DFT results

monoclinic Co₆Zn₂Sr₁₂O₂₅ (C2/m, monoclinic) / r²SCAN+U / field gradient Vzz (Zn) -0.94 ×10²¹ V/m² / field gradient's asymmetry (Zn) 0.31 / quadrupole coupling size (Zn) 2.77 MHz / highest NQR line (Zn) 0.816 MHz
VNi15Sb4 (P4/mmm) / r2SCAN / sizes of spin moments (with spin-orbit coupling, V) 0.14 μB / net spin moment (with spin-orbit coupling) 1.10 μB per formula unit
rhombohedral In₂Au₄ScLa (R-3m, rhombohedral) / r2SCAN / permittivity at 633 nm (ε1) -11 / permittivity at 633 nm (ε2) 13
hexagonal PuCeH₂I₄ (P-6m2, hexagonal) / r²SCAN+rVV10 / formation energy -1.3 eV per atom
tetragonal CuIr₃Ca₂Ge₄ (P-4m2, tetragonal) / r2SCAN / mean Bader basin volume (Ca) 13.2 Å³ / mean Bader basin volume (Ir) 24.4 Å³ / mean Bader basin volume (Cu) 14.5 Å³ / mean Bader basin volume (Ge) 16.3 Å³
monoclinic Sn₂PtY₂ (C2/m, monoclinic) / r2SCAN / nearest neighbours (Pt–Sn) 2.68 Å / nearest neighbours (Y–Pt) 3.05 Å
melanothallite (Cu₂OCl₂) / r2SCAN / electron density of states mass 13 m_e / effective density of conduction states at 300 K 1.2e+21 per cm³ / distance to the next conduction band of its spin 0.00 eV / hole mass 5.3 m_e / hole density of states mass 6.5 m_e / effective density of valence states at 300 K 4.1e+20 per cm³
RaBi2O4 (C2/m) / HSE06 / computed band gap 3.7 eV